* reaction Rh(EtCp)(cod)* → Rh(cod)* + (EtCp)* on Rh(111) precovered with 5.7 CO per nm², 1.57 nm² cell, cod: 1,5-cyclooctadiene: optB88-vdW//rev-vdW-DF2 (remark: the same calculation in rev-vdW-DF2 missed its lab check on clean surfaces' barriers; any barrier to entering the layer is left out; the saddle is mainly another motion than the bond's breaking) transition-state energy relative to the gas-phase reactant -2.43 eV
* reaction HCOOH* → HCO* + OH* on Mo(321) precovered with 1.2 PhEt per nm², 1.67 nm² cell, PhEt: ethylbenzene: r2SCAN+rVV10//rev-vdW-DF2 (remark: the same calculation in rev-vdW-DF2 missed its lab check on clean surfaces' barriers; any barrier to entering the layer is left out) transition-state energy relative to the gas-phase reactant -1.82 eV